{"compound": "ordered Cs₁.₅Rb₀.₅PdH₄", "space_group": "P-4", "method": "SevenNet-l3i5 (machine-learned potential)", "transverse speed of sound in a polycrystal [km/s]": 1.032, "elastic Debye temperature [K]": 118.2}
{"compound": "ordered MgHfSb₀.₂₅As₀.₇₅", "space_group": "Amm2", "method": "r²SCAN", "transverse speed of sound in a polycrystal [km/s]": 2.450, "elastic Debye temperature [K]": 294.9}
{"compound": "Zr₆ON", "space_group": "P312", "method": "MACE-MPA-0 (machine-learned potential)", "transverse speed of sound in a polycrystal [km/s]": 2.855, "elastic Debye temperature [K]": 361.9}
{"compound": "CdCu₂SiS₂Se₂", "space_group": "Fmm2", "method": "PBEsol", "transverse speed of sound in a polycrystal [km/s]": 2.347, "elastic Debye temperature [K]": 287.9}
{"compound": "Fe₂VTaP₂", "space_group": "Pmn2₁", "method": "PET-OMat-S (machine-learned potential)", "transverse speed of sound in a polycrystal [km/s]": 3.802, "elastic Debye temperature [K]": 548.3}
{"compound": "HfZrMo4O16", "space_group": "C2/m", "method": "PET-MAD-S 1.6+D3(BJ) (machine-learned potential)", "transverse speed of sound in a polycrystal [km/s]": 2.432, "elastic Debye temperature [K]": 325.5}
{"compound": "ordered YbNi₂As₁.₅P₀.₅", "space_group": "Amm2", "method": "MACE-MPA-0 (machine-learned potential)", "transverse speed of sound in a polycrystal [km/s]": 2.285, "elastic Debye temperature [K]": 303.7}
{"compound": "Mn₂Ge", "space_group": "P-62m", "method": "PBEsol", "transverse speed of sound in a polycrystal [km/s]": 2.863, "elastic Debye temperature [K]": 403.2}
{"compound": "Fe₃MnCa₂C₄", "space_group": "C2", "method": "PET-OMat-S (machine-learned potential)", "transverse speed of sound in a polycrystal [km/s]": 4.061, "elastic Debye temperature [K]": 601.5}
{"compound": "HfZrTi2Fe4Ir4Ga4", "space_group": "I-42m", "method": "PET-OMat-S (machine-learned potential)", "transverse speed of sound in a polycrystal [km/s]": 2.787, "elastic Debye temperature [K]": 382.1}
{"compound": "ordered Hf₂Mo₀.₅W₀.₅Si₂", "space_group": "P4/m", "method": "PET-OMat-S (machine-learned potential)", "transverse speed of sound in a polycrystal [km/s]": 3.265, "elastic Debye temperature [K]": 420.8}
{"compound": "Ni₁₂Co₃Fe", "space_group": "Amm2", "method": "SevenNet-0 (machine-learned potential)", "transverse speed of sound in a polycrystal [km/s]": 2.804, "elastic Debye temperature [K]": 422.9}
{"compound": "Ba2Ta2O7", "space_group": "C2/m", "method": "PBEsol", "transverse speed of sound in a polycrystal [km/s]": 1.662, "elastic Debye temperature [K]": 205.3}
{"compound": "NdLa₃S₄F₄", "space_group": "I4mm", "method": "SevenNet-0 (machine-learned potential)", "transverse speed of sound in a polycrystal [km/s]": 2.572, "elastic Debye temperature [K]": 321.3}
{"compound": "Au₂Pd₃NiTa₂", "space_group": "C222", "method": "r²SCAN", "transverse speed of sound in a polycrystal [km/s]": 2.117, "elastic Debye temperature [K]": 285.6}
{"compound": "MgY2ZnCd3", "space_group": "Cm", "method": "PET-MAD-S 1.6 (machine-learned potential)", "transverse speed of sound in a polycrystal [km/s]": 2.014, "elastic Debye temperature [K]": 235.4}
{"compound": "Ni₂Cu₃Ag₄", "space_group": "C2/m", "method": "EAM (force field)", "transverse speed of sound in a polycrystal [km/s]": 1.599, "elastic Debye temperature [K]": 221.1}
{"compound": "Ni₅CuPt₄Ir₄", "space_group": "P-1", "method": "PET-OMat-S (machine-learned potential)", "transverse speed of sound in a polycrystal [km/s]": 2.436, "elastic Debye temperature [K]": 341.3}
{"compound": "ordered ZrIn₀.₅Al₀.₅", "space_group": "Pmmm", "method": "AM05", "transverse speed of sound in a polycrystal [km/s]": 2.830, "elastic Debye temperature [K]": 345.4}
{"compound": "HgZn2CdS4", "space_group": "Pm", "method": "PET-MAD-S 1.6+D3(BJ) (machine-learned potential)", "transverse speed of sound in a polycrystal [km/s]": 1.937, "elastic Debye temperature [K]": 231.3}
{"compound": "Co4P4TeSe3", "space_group": "Pc", "method": "SevenNet-0 (machine-learned potential)", "transverse speed of sound in a polycrystal [km/s]": 2.437, "elastic Debye temperature [K]": 328.5}
{"compound": "Co₃FeB₄", "space_group": "Cm", "method": "PET-OMat-S (machine-learned potential)", "transverse speed of sound in a polycrystal [km/s]": 4.316, "elastic Debye temperature [K]": 722.5}
{"compound": "ordered Hf₀.₅Zr₀.₅Ta₂MoC₃", "space_group": "Pm", "method": "PET-MAD-S 1.6 (machine-learned potential)", "transverse speed of sound in a polycrystal [km/s]": 3.302, "elastic Debye temperature [K]": 473.4}
{"compound": "Ga₅AlAu₃La₃", "space_group": "Cm", "method": "PET-OMat-S (machine-learned potential)", "transverse speed of sound in a polycrystal [km/s]": 1.952, "elastic Debye temperature [K]": 230.1}
{"compound": "ordered Mg₂Si₀.₂₅Ge₀.₇₅", "space_group": "Pm-3m", "method": "PET-OMat-S (machine-learned potential)", "transverse speed of sound in a polycrystal [km/s]": 3.799, "elastic Debye temperature [K]": 447.3}
{"compound": "Al₉AgCu₅", "space_group": "C2", "method": "EAM (force field)", "transverse speed of sound in a polycrystal [km/s]": 2.651, "elastic Debye temperature [K]": 358.0}
{"compound": "La₄N₂O₃", "space_group": "C2/m", "method": "PBEsol", "transverse speed of sound in a polycrystal [km/s]": 2.450, "elastic Debye temperature [K]": 307.3}
{"compound": "ordered AgAlS₀.₅Se₁.₅", "space_group": "C2", "method": "PBEsol", "transverse speed of sound in a polycrystal [km/s]": 1.898, "elastic Debye temperature [K]": 222.6}
{"compound": "ordered Mg₀.₅Cd₀.₅S₀.₇₅Se₀.₂₅", "space_group": "Pmmm", "method": "LDA", "transverse speed of sound in a polycrystal [km/s]": 3.065, "elastic Debye temperature [K]": 380.1}
{"compound": "Ni₅CoFe₆Mn₃", "space_group": "Cm", "method": "MEAM (force field)", "transverse speed of sound in a polycrystal [km/s]": 2.644, "elastic Debye temperature [K]": 390.8}
{"compound": "ordered Hf₂TiSi₀.₅Ge₁.₅", "space_group": "Amm2", "method": "r²SCAN", "transverse speed of sound in a polycrystal [km/s]": 3.177, "elastic Debye temperature [K]": 401.7}
{"compound": "Cd6TeSe5", "space_group": "P1", "method": "bond-order (force field)", "transverse speed of sound in a polycrystal [km/s]": 1.780, "elastic Debye temperature [K]": 201.8}